DFT results

nickel monoaluminide (NiAl) in P213, spin polarization neglected
functional: DFT (r2SCAN)
E_f: -0.64 eV/atom
experimental value: NiAl (Pm-3m): formation enthalpy -118.5 kJ/mol (298 K)

A-site-ordered perovskite GdCu3Mn4O12
functional: DFT (r2SCAN)
E_f: -1.91 eV/atom

Li13ScHf5N12 in P31m
functional: DFT (r2SCAN)
E_f: -1.27 eV/atom

KNaLa16Ge8Te9 in P3m1
functional: DFT (r2SCAN)
E_f: -1.44 eV/atom

AlZr3Ge2Te3 in Pmmn
functional: r2SCAN+rVV10
E_f: -0.87 eV/atom

BiMg16Zr7O32 in P2/m
functional: DFT (r2SCAN)
E_f: -3.08 eV/atom

LiRuO3 in C2/c
functional: DFT (r2SCAN)
E_f: -1.46 eV/atom

Fe3Rh2Al in P4/mmm
functional: DFT (r2SCAN)
E_f: -0.50 eV/atom

TlAlF6 in R-3
functional: r2SCAN+rVV10
E_f: -2.95 eV/atom

luzonite Cu3AsS4
functional: r2SCANh
E_f: -0.31 eV/atom
experimental value: Cu3AsS4 (enargite, Pmn21): formation enthalpy -179 kJ/mol, or -0.2319 eV/atom (298.15 K)

Ga4SbP3 in P63mc
functional: r2SCAN+rVV10
E_f: -0.38 eV/atom

Er6MnAl5O18 in P-1
functional: DFT (r2SCAN)
E_f: -3.57 eV/atom

Ir2CuB in P63/mmc
functional: DFT (r2SCAN)
E_f: -0.14 eV/atom

Y3Zn4Si4 in Immm
functional: DFT (r2SCAN)
E_f: -0.60 eV/atom

CrSbSe3 in Pnma
functional: r2SCAN+rVV10
E_f: -0.59 eV/atom

B7C2N7 in Cm
functional: DFT (r2SCAN)
E_f: -1.15 eV/atom